## pristine Mo(110), surface Mo atom (bonded to 10 Mo; level with the surface's top heavy atom; one of 16 alike)
RPBE ΔSCF on r²SCAN+rVV10 geometries results
core-level Mo 3d5/2 binding energy (from the Fermi level, calibrated to one measured line): 227.68 eV
core-level Mo 3d5/2 binding-energy shift (relative to the substrate's own line): -0.21 eV

## fluorinated monoclinic HfO2(-111), with 18.3 F per nm², Mo atom (bonded to 2 O and 2 Cl, and to F of the surface) of intact adsorbed MoO2Cl2, coverage 0.76 per nm²
HSE06 ΔSCF on r²SCAN+rVV10 geometries results
remark: its lab check passed, but had no case like this; the surface is metastable, as it has a lower form; its calibration, in a metal, may not carry over; a bond of the surface opens; less sure, as electrons probably drifted into a level that the hole pulls down; functionals disagree widely; less sure for a transition metal in a compound
core-level Mo 3d5/2 binding energy (from the vacuum level of the adsorbate-free surface, calibrated to one measured line): 240.60 eV

## pristine W(110), Mo atom (in Cl4Mo; bonded to 4 Cl, and to 2 W of the surface) of the adsorbed product of the step MoCl5 → MoCl4* + Cl*, coverage 0.88 × 10¹⁴ cm⁻²
r²SCAN ΔSCF on r²SCAN+rVV10 geometries results
remark: its lab check passed, but had no case like this; its calibration, in a metal, may not carry over; the product may have lower forms; less sure for a transition metal in a compound
core-level Mo 3d5/2 binding energy (from the Fermi level, calibrated to one measured line): 227.78 eV

## Mo(110)/a-SiO2/Mo(110) MIM structure with 1.8 added oxygen atoms per nm², Mo atom (bonded to 1 O at 2.31 Å, 10 Mo at 2.56 to 3.30 Å and 1 Si at 2.80 Å; 3.9 Å from the defect's centre; 0.3 Å outside the electrode's outer plane) at Cl on O's site (2.0 Å into the amorphous SiO2 from the electrode's outer plane) in a stack
PBEsol ΔSCF on r²SCAN geometries results
remark: atoms' shifts narrowly missed their lab check; one small model of the interface; the stack has a lower, rebuilt form; includes a wider rearrangement of the stack; atoms move off their sites
core-level Mo 3d5/2 binding energy (from the Fermi level, calibrated to one measured line): 228.17 eV
core-level Mo 3d binding-energy shift (relative to the mean line inside the electrode without the defect): 0.04 eV
initial-state part of the Mo 3d shift (relative to the mean line inside the electrode without the defect): 0.18 eV
final-state (screening) part of the Mo 3d shift (relative to the mean line inside the electrode without the defect): -0.14 eV